BCl$_{3}$* → BCl$_{2}$* + Cl* on Mo(110); harmonic transition-state theory on rev-vdW-DF2 (remark: this method missed its lab check on barriers); lg(k$_{fwd}$/s⁻¹) at 200 °C: 12.3; lg(k$_{fwd}$/s⁻¹) at 300 °C: 12.4; lg(k$_{fwd}$/s⁻¹) at 400 °C: 12.5; base-10 logarithm of the per-site reverse rate constant in s⁻¹ at 300 °C and unit coverages: 3.7; log10 of the reactive sticking coefficient at 300 °C: 0.0
bare Ru(0001) slab, reaction HfCp(NMe2)3 → C11H22HfN3* + H* (by C-H scission; HfCp(NMe2)3 = (cyclopentadienyl)tris(dimethylamido)hafnium) at a full inhibitor layer of C6H6 (bound by C6H6 → C6H6*; 2.5 per nm²), 1.57 nm² cell, gas at 10 Pa; transition-state theory on optB88-vdW//r2SCAN+rVV10 (remark: not checked against measurements; assumes that the H is carried off; includes a rearrangement of the surface; the inhibitors move aside, over an unknown barrier; with estimated vibrations); log10 of the net turnover frequency in s⁻¹ at 150 °C, neglecting competing reactions: -12.0; log10 of the net turnover frequency in s⁻¹ at 250 °C, neglecting competing reactions: -11.0; log10 of the net turnover frequency in s⁻¹ at 350 °C, neglecting competing reactions: -10.4
amorphous mixed oxide of indium, gallium and zinc in the atomic proportions 1:3:2, Zn atom (bonded to 4 O; 3.34 Å from the defect) at an O vacancy holding two H (charge 0; as two H on metals; the missing O was bonded to 2 Ga and 1 Zn; nearest metals Ga at 1.7 Å, Zn at 2.0 Å, Ga at 2.0 Å, Ga at 3.1 Å and In at 3.4 Å); DFT-r2SCAN (remark: such values missed their lab check; a learned potential made the glass; the sign means little, as η is near 1); C_Q (e²qQ/h) of ⁶⁷Zn: -24.0 MHz; electric-field-gradient (EFG) asymmetry η: 0.99
zinc-blende ZnS [F-43m], Al on Zn's site, in its lowest form at each charge; DD-r2SCAN (remark: not checked against measurements); isotropic elastic dipole in charge state +1 with the Fermi level at the VBM (positive for lattice expansion): 1.3 eV
Ni(PF$_{3}$)$_{2}$ on Ni/Si-terminated NiSi(111); optB88-vdW//rev-vdW-DF2 (remark: the same calculation in rev-vdW-DF2 missed its lab check); ΔE$_{form}$ (ref. Ni(s), HF(g), PH$_{3}$(g), H$_{2}$(g)): -5.60 eV
Nb adatom on a free-standing 1H-WSe$_{2}$ monolayer containing a single top-layer Se vacancy; HSE06+rVV10 on r2SCAN+rVV10 geometries (remark: the same calculation in r2SCAN+rVV10 missed its lab check); binding energy at the global-minimum site with respect to the free atom, positive if bound: 5.57 eV; ΔE at the most stable site, relative to an adatom on the defect-free sheet: -3.80 eV
charge-compensated Ca-doped tetragonal Hf$_{0.25}$Zr$_{0.75}$O$_{2}$ (P42/nmc) with Ca on 3.12% of cation sites and vacancies on 1.56% of O sites, stress-free, one quasi-random Zr24Hf7CaO63 cell; DFT-HSE06 (remark: not checked against measurements); mean electronic dielectric constant: 4.62
amorphous Si3N4 with 4.3 F and 4.3 NH per nm², etch step (*N)2SiF2 + HF(g) + HF(g) → (*N)SiF3 + *NH + HF(g) (HF breaking the Si-N back bond, with a second HF as the proton's relay; once the site has reacted with 1 HF), at the Si that starts bonded to F at 1.58, F at 1.58, N at 1.72 and N at 1.74 Å, whose 1.72 Å bond breaks, 1.16 nm² cell; RPBE//r2SCAN+rVV10 (remark: not checked against measurements; a better way to the gas may need less; its edge-sharing tetrahedra may be unusually reactive; one patch of a glass that a learned potential made; one site of one small amorphous model; the surface is metastable, as it has a lower form); desorption energy of the gas-phase product: 0.38 eV